Ba$_5$Nb$_2$O$_{10}$ [C2] by BEEF-vdW → density 5.80 g/cm³
SiO2: α-quartz with 1 C and 2 H added, in charge state +2, structure ae474f by PBEsol → energy from the start -0.28 eV
Ba3W2O9 [R-3c] by r²SCAN → density 7.36 g/cm³, energy above competing phases 0 meV/atom, cohesive energy 6.32 eV/atom
Au2InGa2Sn [Fmm2], (001) surface by r2SCAN+rVV10 → surface energy 0.67 J/m²
K$_3$RhF$_6$ [P2$_1$/c] by HSE → calculated band gap 4.71 eV
Al2O3: α-Al2O3 with 1 C and 1 N added, and 1 Al and 2 O removed, structure bc6945 by PBEsol → energy from the start -1.14 eV
Zn3S2F2 [C2] by r2SCAN+rVV10 → calculated band gap 2.64 eV
PtTl [P6/mmm] by r²SCAN → formation energy -0.17 eV per atom